Calculated properties

Task: estimate the r2SCAN result for Cr2TaCN2 [P3m1, trigonal].
Answer: density of states within about 0.2 eV of the Fermi level 0.353 states/eV per atom

Task: estimate the PBEsol result for Y2LaCaTe4 [P2/m, monoclinic] (+1.6% uniaxial strain along [001]).
Answer: density of states within about 0.2 eV of the Fermi level 0.523 states/eV per atom, energy relative to the unstrained cell 0.977 meV/atom and uniaxial stress, positive in tension 0.655 GPa